DFT results

HSE06 predicts that the Mn₃Co₃Si₂(112̄0) surface [R3m, #160] (film 5.9 angstroms in thickness) has a calculated band gap Eg of 0.00 eV.